Computed values

Mo in place of one Ti atom 0.6 Å below the Si/Ti-terminated C54-TiSi2(131) surface, axes a < b < c
functional: RPBE on rescaled rev-vdW-DF2 geometries
remark: the same calculation in rev-vdW-DF2 missed its lab check on pure metals
substitutional energy of Mo at the Ti site (μ_Mo and μ_Ti from the pure solids): 0.05 eV
energy of segregation from the corresponding site 4.6 Å deep to this site (negative if favorable): -0.08 eV

S in place of one Ti atom in the top plane of the Ti(0001) surface
functional: r2SCAN+rVV10 on rescaled rev-vdW-DF2 geometries
remark: the same calculation in rev-vdW-DF2 missed its lab check on pure metals; magnetic, but relaxed without spin
energy to replace one titanium atom with sulfur, using gaseous H2S minus H2 as the source and solid titanium as the sink: -3.04 eV
energy of segregation from the corresponding site 4.5 Å deep to this site (negative if favorable): -1.69 eV

Al-terminated Al3Ta(110) slab with Pd substituted at one Al site 4.0 Å below the surface
functional: RPBE on rescaled rev-vdW-DF2 geometries
remark: the same calculation in rev-vdW-DF2 missed its lab check on pure metals
substitutional energy of Pd at the Al site (μ_Pd and μ_Al from the pure solids): 0.34 eV

single Sc-for-Ru substitution in the terminating Al/Ru plane of RuAl(110)
functional: BEEF-vdW on rescaled rev-vdW-DF2 geometries
remark: the same calculation in rev-vdW-DF2 missed its lab check on pure metals
substitutional energy of Sc at the Ru site (μ_Sc and μ_Ru from the pure solids): -0.96 eV
energy of segregation from the corresponding site 4.2 Å deep to this site (negative if favorable): -1.28 eV

Sc substituting for one Rh atom at a depth of 4.3 Å in Al/Rh-terminated RhAl(110)
functional: BEEF-vdW on rescaled rev-vdW-DF2 geometries
remark: the same calculation in rev-vdW-DF2 missed its lab check on pure metals
substitutional energy of Sc at the Rh site (μ_Sc and μ_Rh from the pure solids): 2.30 eV

Ga on Pd's site in amorphous Pd80Si20, mean over sites
functional: RPBE on r2SCAN geometries
remark: not checked against measurements; a learned potential made the glass
formation energy of the substitutional atom, bulk Ga and Pd references: -0.29 eV

one Al atom filling a monovacancy 1.5 Å beneath the W(100) surface
functional: r2SCAN+rVV10 on rescaled rev-vdW-DF2 geometries
remark: the same calculation in rev-vdW-DF2 missed its lab check on pure metals
substitutional energy of Al at the W site (μ_Al and μ_W from the pure solids): 0.40 eV
energy of segregation from the corresponding site 4.6 Å deep to this site (negative if favorable): -0.06 eV

one Ti atom filling a monovacancy 4.4 Å beneath the Ru(10-11) surface
functional: BEEF-vdW on rescaled rev-vdW-DF2 geometries
remark: the same calculation in rev-vdW-DF2 missed its lab check on pure metals
substitutional energy of Ti at the Ru site (μ_Ti and μ_Ru from the pure solids): -1.10 eV

Si-terminated NiSi2(111) slab with Pd substituted at one Si site 4.6 Å below the surface
functional: rev-vdW-DF2
remark: this method missed its lab check on pure metals
substitutional energy of Pd at the Si site (μ_Pd and μ_Si from the pure solids): -0.59 eV

Pd in place of one Ta atom 0.9 Å below the N-terminated ε-TaN(10-11) surface
functional: r2SCAN+rVV10 on rescaled rev-vdW-DF2 geometries
remark: the same calculation in rev-vdW-DF2 missed its lab check on pure metals; a host atom moved far off its site
substitutional energy of Pd at the Ta site (μ_Pd and μ_Ta from the pure solids): 2.17 eV
energy of segregation from the corresponding site 3.3 Å deep to this site (negative if favorable): -1.67 eV

substitutional In at the Si site 5.0 Å below the Si/Ti-terminated TiSi(210) surface, axes b < c < a
functional: RPBE on rescaled rev-vdW-DF2 geometries
remark: the same calculation in rev-vdW-DF2 missed its lab check on pure metals
E_subst for In replacing Si, with μ(In) = E(InH3, gas) − (3/2)E(H2, gas) and μ(Si) = E(solid Si) per atom: 0.67 eV

amorphous Ru37Ta37N26 with one Ta atom replaced by Pt, mean over sites
functional: r2SCAN
remark: not checked against measurements; a learned potential made the glass; only 2 sites gave a value
formation energy of the substitutional atom, bulk Pt and Ta references: 1.87 eV

Rh in place of one Si atom 4.1 Å below the Si-terminated NbSi2(10-12) surface
functional: rev-vdW-DF2
remark: this method missed its lab check on pure metals
substitutional energy of Rh at the Si site (μ_Rh and μ_Si from the pure solids): 1.37 eV

substitutional Nb at the Si site 2.6 Å below the Si/Ti-terminated Ti5Si3(0001) surface
functional: BEEF-vdW on rescaled rev-vdW-DF2 geometries
remark: the same calculation in rev-vdW-DF2 missed its lab check on pure metals
substitutional energy of Nb at the Si site (μ_Nb and μ_Si from the pure solids): 3.04 eV
energy of segregation from the corresponding site 5.1 Å deep to this site (negative if favorable): -0.33 eV

single Mg_Rh defect on a site 0.7 Å under the stepped (211) surface of Rh
functional: rev-vdW-DF2
remark: this method missed its lab check on pure metals
substitutional energy of Mg at the Rh site (μ_Mg and μ_Rh from the pure solids): -1.61 eV
energy of segregation from the corresponding site 4.5 Å deep to this site (negative if favorable): -1.01 eV

Nb in place of one Co atom 0.1 Å below the Co/Si-terminated CoSi(100) surface
functional: rev-vdW-DF2
remark: this method missed its lab check on pure metals; the clean slab may be magnetic
substitution energy of Nb for Co relative to solid Nb and ferromagnetic bulk Co: 1.07 eV

substitutional Rh atom in the top layer of Ta(110)
functional: BEEF-vdW on rescaled rev-vdW-DF2 geometries
remark: the same calculation in rev-vdW-DF2 missed its lab check on pure metals
substitutional energy of Rh at the Ta site (μ_Rh and μ_Ta from the pure solids): -1.46 eV
energy of segregation from the corresponding site 4.6 Å deep to this site (negative if favorable): -0.16 eV

rhodium incorporated at one aluminum lattice site in the surface plane of Al-terminated gamma-phase TiAl(110), indices of the four-atom cell
functional: r2SCAN+rVV10 on rescaled rev-vdW-DF2 geometries
remark: the same calculation in rev-vdW-DF2 missed its lab check on pure metals; the slab may have a lower magnetic state
substitutional energy of Rh at the Al site (μ_Rh and μ_Al from the pure solids): -0.42 eV
energy of segregation from the corresponding site 5.5 Å deep to this site (negative if favorable): 0.08 eV

amorphous Ni50Ta50 with one Ta atom replaced by Ti, mean over sites
functional: PBEsol on r2SCAN geometries
remark: not checked against measurements; a learned potential made the glass; only 2 sites gave a value
formation energy of the substitutional atom, bulk Ti and Ta references: -0.38 eV

Mg in place of one Si atom 2.3 Å below the Mo/Si-terminated tetragonal MoSi2(110) surface
functional: BEEF-vdW on rescaled rev-vdW-DF2 geometries
remark: the same calculation in rev-vdW-DF2 missed its lab check on pure metals
substitutional energy of Mg at the Si site (μ_Mg and μ_Si from the pure solids): 1.58 eV
energy of segregation from the corresponding site 4.5 Å deep to this site (negative if favorable): 0.05 eV

Re on Ru's site in amorphous Ru50Zr50, mean over sites
functional: r2SCAN
remark: not checked against measurements; a learned potential made the glass
formation energy of the substitutional atom, bulk Re and Ru references: 0.99 eV

amorphous W4N with one W atom replaced by Be, mean over sites
functional: PBEsol on r2SCAN geometries
remark: not checked against measurements; a learned potential made the glass
formation energy of the substitutional atom, bulk Be and W references: 0.11 eV

Si-terminated IrSi(011) slab with one Zr atom substituted for Si in its uppermost atomic plane, axes b < a < c
functional: BEEF-vdW on rescaled rev-vdW-DF2 geometries
remark: the same calculation in rev-vdW-DF2 missed its lab check on pure metals
substitutional energy of Zr at the Si site (μ_Zr and μ_Si from the pure solids): -0.11 eV

one Sb atom filling a monovacancy 3.0 Å beneath the Mo(100) surface
functional: r2SCAN+rVV10 on rescaled rev-vdW-DF2 geometries
remark: the same calculation in rev-vdW-DF2 missed its lab check on pure metals
E_subst for Sb replacing Mo, with μ(Sb) = E(SbH3, gas) − (3/2)E(H2, gas) and μ(Mo) = E(solid Mo) per atom: -0.79 eV
energy of segregation from the corresponding site 4.6 Å deep to this site (negative if favorable): -0.47 eV